Sc₂Ru₃Al (space group Cmmm, no. 65) / HSE06 / electronic density of states near the Fermi level (within about 0.2 eV): 0.536 states/eV per atom
La₅ScZn₄, (110)-oriented film, approximately 8 Å thick, with Cu on the outermost Zn sites / GGA-PBEsol / electronic density of states near the Fermi level (within about 0.2 eV): 1.280 states/eV per atom
NbAu₂(001) slab (space group I4/mmm, no. 139), 18.1 Å slab / rVV10+SOC / electronic density of states near the Fermi level (within about 0.2 eV): 0.781 states/eV per atom
La₂Pd₆P(0001) slab (space group R3̄m, no. 166), 5.7 Å slab / optB88-vdW / electronic density of states near the Fermi level (within about 0.2 eV): 0.526 states/eV per atom
4H(a)-TaSe₂, ultrathin sheet, 3 layers thick / LDA / electronic density of states near the Fermi level (within about 0.2 eV): 0.827 states/eV per atom
Fe₂Sb₃(101̄1) slab (space group R3̄c, no. 167), 5.2 Å slab / HISS / electronic density of states near the Fermi level (within about 0.2 eV): 0.243 states/eV per atom / spin polarisation near the Fermi level: 56.94 % / highest spin moment of any atom: 3.057 μ_B
V₄MoPt₅ (space group P4/mmm, no. 123) / r2SCAN+SOC / electronic density of states near the Fermi level (within about 0.2 eV): 0.666 states/eV per atom
TaAuAg(110) slab (space group P4/nmm, no. 129), 4.0 Å slab / HISS / electronic density of states near the Fermi level (within about 0.2 eV): 0.431 states/eV per atom
MgSc₅N₆(010) slab (space group C2/m, no. 12), 14.2 Å slab / HISS / electronic density of states near the Fermi level (within about 0.2 eV): 0.157 states/eV per atom
TaNiCu (space group P6̄m2, no. 187) / HSEsol / electronic density of states near the Fermi level (within about 0.2 eV): 0.534 states/eV per atom / Fermi velocity averaged over the Fermi surface: 6.126 10⁵ m/s
Hf₂ZrC₃(100) slab (space group I4/mmm, no. 139), 9.8 Å slab / rMS-RPBEl / electronic density of states near the Fermi level (within about 0.2 eV): 0.262 states/eV per atom
IrRh₂In₃(010) slab (space group Cmmm, no. 65), 19.7 Å slab / HSE06 / electronic density of states near the Fermi level (within about 0.2 eV): 0.329 states/eV per atom